Q: What does DFT (r2SCAN) give for the (100) surface of Cu3Sn2Si3P6 [I-43m]?
A: The γ_surf is 1.0 J m-2.

Task: estimate the r²SCAN+rVV10 result for a (11-20)-oriented Zn3SbTe2 surface [P3m1, #156].
Answer: γ_surf 0.4 J m-2

Q: What does DFT (r2SCAN) give for a (2-1-16) slab of rhodium zinc silicide Rh8Zn3Si5 [R3, #146]?
A: The γ_surf is 1.8 J m-2.

Task: estimate the r²SCAN+rVV10 result for the (11-26) surface of Pb2SeS [R-3m].
Answer: γ_surf 0.5 J m-2